DFT results

Crystal  Symmetry  System  Theory  Remark  Result
K2PbSeTe  P21/m  -  HSE06 hybrid DFT  -  length of lattice vector a 9.462 Å; unit cell dimension b 4.577 Å; lattice parameter c 9.920 Å; density ρ 3.904 g cm⁻³; avg. NN distance r_NN 2.992 Å; conventional unit cell angle β 103.1 degrees
hexagonal SiO2  P6322  Na_Si defect, 1 in 12  r2SCAN meta-GGA  -  total spin magnetic moment of the cell 3 μB; maximum atom-resolved spin moment 0.639 μB
monoclinic In4P2AsSb  Cm  neutral Cu_i defect, 32-atom cell, from the pure elements  SevenNet-0 (machine-learned potential)  -  defect formation enthalpy ΔH_f 0.86 eV
cubic Ti3Ir  Fm-3m  neutral V_Ti defect (next to 8 Ti), 32-atom cell, Ir-rich  r²SCAN+rVV10  -  defect formation enthalpy ΔH_f -0.24 eV
(100)-oriented tetragonal Ti2VSi2 surface  P4/mbm  12.9 Å film  vdW-DF2  -  electron work function 4.38 eV
(010)-oriented orthorhombic Cd4HgS4Te surface  Imm2  8.5 Å film  DFT (PBEsol)  -  surface formation energy 0.33 J m-2
Yb2PdIr3  R-3m  -  DFT (PBEsol)  doubtful: two programs disagree under PBEsol  average DOS within approximately ±0.4 eV of the Fermi level 4.577 states/eV per atom; mixing energy relative to YbIr2 and YbPd2 in the Fd-3m structure 33.70 meV per atom
(010)-oriented orthorhombic MnBiO4 surface  Cmmm  10.1 Å film  r2SCAN meta-GGA  -  electron work function 6.11 eV